Calculated properties

Formula  System  Method  Remark  Result
c-Si  Zn-Cu pair (Zn$_{Si}$–Cu$_{i}$), charge +1, spin 1, about C3v symmetry, nucleus: Zn with 4 Si at 2.27 to 2.56 Å and 1 Cu at 2.34 Å, part of the defect, 2.55 Å from the atom with the most spin  r2SCAN on HSE06 geometries  the ground state is unsure; probably depends on the cell's size; rough, as it's sensitive to the k-mesh; the isotropic part lacks core polarization  ⁶⁷Zn Fermi contact parameter a -4.68 MHz; axial hyperfine parameter b(⁶⁷Zn) (where A∥ = a + 2b) -2.99 MHz
perovskite SrTiO$_{3}$ with 2 Sr replaced by La and 2 Ti by Al in a supercell of 8 formula units  single SQS, relaxed to zero stress  DFT-LDA  not checked against measurements  formation energy relative to 0.75 perovskite SrTiO$_{3}$ + 0.25 perovskite LaAlO$_{3}$ 25.3 meV per formula unit
third transition state in the aqueous cleavage of the Si-O bond of Si(NH2)2(OH)-OSiH3 (a cluster model of silicon oxynitride) by HF with H3O⁺  3 further explicit waters, etchant at 1 mol/L, its parts already together, associative path; at this point: Si-O forms  ωB97M-V/SMD//B3LYP-D4  -  WBI(Si–O_leaving) 0.67; intrinsic atomic orbital (IAO) charge on the Si center 1.88 e; leaving-oxygen IAO charge -1.03 e; Wiberg bond order of the Si–O bond being formed 0.10
the gas-phase ion-pair formation e⁻ + CH2OMe → CH3OCH⁺ + H⁻ + e⁻  parent molecule: methoxymethyl radical  B2GP-PLYP-D3(BJ)//ωB97X-D3(BJ)  not checked against measurements  thermochemical threshold at 0 K 11.04 eV
a-In-Ga-Zn-O (In:Ga:Zn = 1:1:4) containing an O_i defect  averaged across sites, E$_{F}$ at the CBM, relative to half the O$_{2}$ energy  DD-PBE0  a learned potential made the glass; not checked against measurements, and a related check on crystals missed  E$_{f}$ (q = 0) 0.92 eV; E$_{f}$ (q = -2) -1.93 eV
gas-phase reaction Ti(C5Me5)(OMe)3 + H2 → TiH(OMe)3 + C5Me5H  -  ωB97M(2)//PBE0-D3(BJ)  not checked against measurements  ΔH_298K for the reaction 157.7 kJ mol⁻¹
the reactant complex of the gas-phase protolysis Al(C2H5)3 + CH3OH → Al(C2H5)2(CH3O) + C2H6  singlet  PBE0-D3(BJ)//ωB97X-D3(BJ)  not checked against measurements  relative enthalpy ΔH at 298 K (isolated reactants taken as zero) -79.4 kJ mol⁻¹
reaction Mo((CH3)3CN)(NH2)* → Mo((CH3)3CNH)(NH)* on Mo/N-terminated β-Mo2N(001)  -  harmonic transition-state theory on RPBE//rev-vdW-DF2  a much lower path may exist  log₁₀ of the backward rate constant k$_{b}$ (s⁻¹) at 300 °C -4.9